1. Cu3AgCd2I8 [C2]: HLE16 mean electron mass 0.61 m_e
2. KNa2ScI6 [R3]: DFT-LDA theoretical widest gap near the Fermi level 2.353 eV, theoretical gap between filled and empty levels 2.353 eV
3. tetragonal U2N2Te(101) surface [I4/mmm], 11.0 Å thick: DFT (r2SCAN) (remark: doubtful: it includes the strain energy of another functional's geometry) surface energy 1.09 J/m2
4. tetragonal zirconium tungsten germanide (Zr4WGe3) [I4/mcm]: PET-OMat-S (machine-learned potential) elastic constant C44 34.20 GPa, highest zone-centre vibration of the computed cell 266.0 cm⁻¹, Poisson's ratio (Hill average) 0.309, longitudinal speed of sound in a polycrystal 5.099 km/s, transverse speed of sound in a polycrystal 2.681 km/s, elastic Debye temperature 337.0 K
5. AgSbS [Pnma], (100) surface, 12.3 Å film: DFT (PBEsol) ionization energy 4.65 eV
6. orthorhombic tin germanide (Sn3Ge2) [F222], Sn-site Sb (site 2 of 3), 1 out of 18: r2SCAN+SOC (remark: doubtful: it includes the strain energy of another functional's geometry) substitution energy 0.54 eV
7. cubic intermetallic Y4Sn3 [I-43d], neutral Y vacancy defect, 28-site supercell, μ_Y at the Y-rich limit: hybrid DFT (HSE06) (remark: doubtful: it includes the strain energy of another functional's geometry) defect formation energy 3.45 eV
8. triclinic gallium bismuth vanadium oxide (GaBiV2O8) [P-1]: DFT (r2SCAN) (remark: doubtful) mean electron mass 2.30 m_e
9. tetragonal magnesium manganese oxide (Mg3MnO4) [I4/mmm], (100) face, 6.4 Å thick: r2SCAN+rVV10 (remark: not the ground state) ionization energy 2.58 eV
10. scheelite-type YVO4 [I41/a], neutral O vacancy, 24-atom cell: DFT (r2SCAN) mean outward shift of the defect site's first shell of neighbours 0.123 Å, largest shift of a host atom 0.227 Å
11. orthorhombic lead cadmium telluride (Pb2CdTe3) [Immm]: PET-OMat-S (machine-learned potential) bulk modulus 39 GPa
12. tetragonal intermetallic Zr2MoAu(110) surface [P4/mmm], 4.8 Å thick: hybrid DFT (HSE06) work function 3.95 eV